## reaction [CH3][N]1[SiH]2[N]([CH3])[C]12[CH3]* → cyclo[C(CH3)(NCH3)N(CH3)SiH]* on Ni/Si-terminated NiSi(010) (axes b < a < c)
harmonic transition-state theory on rev-vdW-DF2 results
remark: this method missed its lab check on barriers; a pose with a barely broken bond is lower; it probably has a faster way to split; further bonds break past the saddle
200 °C forward rate constant, log10(k/s⁻¹): 8.8
300 °C forward rate constant, log10(k/s⁻¹): 9.7
400 °C forward rate constant, log10(k/s⁻¹): 10.3